Computed values

ScCoIr2B2 (space group Cccm), -2% biaxial strain in the (010) plane / GAM / average DOS within approximately ±0.4 eV of the Fermi level: 0.459 states/eV per atom / ΔE vs. the undeformed cell: 14.19 meV per atom / average of the two in-plane principal stresses (tension taken as positive): -9.541 GPa
Mg2TiZn6 (space group P6/mmm) / BEEF-vdW / volume: 16.6 A^3/atom
Ti2Ga (space group P-62m) / DFT-PBEsol / theoretical band-gap energy: 0.00 eV
VTa4NbC6 (space group P3m1) / optB88-vdW / theoretical band-gap energy: 0.00 eV
TaB (space group Cmcm), +1.6% (001) biaxial strain / TM / average DOS within approximately ±0.2 eV of the Fermi level: 0.226 states/eV per atom / mean Fermi velocity ⟨v_F⟩: 6.330 10⁵ m/s / ΔE vs. the undeformed cell: 10.59 meV per atom / average of the two in-plane principal stresses (tension taken as positive): 9.317 GPa
TiNbGeC (space group P-6m2) / DFT-HSE06 / theoretical band-gap energy: 0.00 eV
Ag3P (space group Pmmn) / DFT-HSE06 / volume: 17.2 A^3/atom
Hf3InB (space group Pm-3m) / DFT-HSE06 / isotropic Poisson ratio (VRH): 0.196 / v_L (polycrystal): 4.849 km s⁻¹ / polycrystalline transverse sound velocity: 2.981 km s⁻¹ / Debye temperature from elastic wave velocities: 364.6 K
K2Li2PtO4 (space group C2/m), +1% uniaxial strain along [001], other dimensions held / DFT-HSE06 / wavenumber of the lowest-lying optical phonon at the Brillouin zone centre (negative if imaginary): 82.97 cm⁻¹
Ti6Au4InPb (space group I4/mmm) / DFT-HSE06 / theoretical band-gap energy: 0.00 eV
BeS (space group F-43m), cell parameters taken from BeSe / DFT-r2SCAN / relative permittivity ε_r (electronic contribution, averaged over directions): 4.739 / mean long-wavelength refractive index: 2.177 / optical birefringence (extraordinary minus ordinary): 0.000
SrCdAgSn2 (space group I-4m2) / DFT-PBEsol / average DOS within approximately ±0.2 eV of the Fermi level: 0.225 states/eV per atom / polarization-averaged intraband plasma energy: 4.335 eV / ħω_p,ab: 4.558 eV / c-axis Drude plasma frequency: 3.851 eV / ρ_0λ averaged over transport directions: 24.36 10⁻¹⁶ Ω m² / resistivity–mean free path product in the basal plane: 22.52 10⁻¹⁶ Ω m²
KH2I (space group Pmmn) / DFT-PBEsol / volume: 30.9 A^3/atom
calcite-type ScBO3 / DFT-r2SCAN / mass per unit volume: 3.418 g/cm³ / mean nearest-neighbour distance: 1.530 angstrom / unit cell dimension a: 4.775 angstrom / cell parameter along the c axis: 15.32 angstrom / average bond length from Sc to its 6 closest atoms: 2.132 angstrom [observed: density = 3.47 g/cm³ (calcite, X-ray), a = 4.75, c = 15.27 Å (calcite type)]
L12 PtPd3 (space group Pm-3m), -1% biaxial strain in the (001) plane / MS-B86bl (remark: doubtful) / mean Fermi velocity ⟨v_F⟩: 2.624 10⁵ m/s
MgScNO (space group Pmma) / BEEF-vdW / volume: 12.7 A^3/atom